Calculated properties

When He at an interstitial site in Y$_2$BiO$_2$ [I4/mmm, tetragonal] is calculated with DFT (r2SCAN), the binding energy of one added He atom is -1.34 eV, the volume that one added He atom takes up is 8.1 Å³ and the change of the cell's net moment with one He atom added is 0.00 μB.
We ran DFT-PBEsol on the TbIrSi (201) surface [Pnma, orthorhombic] and found that its surface energy is 1.6 J/m2.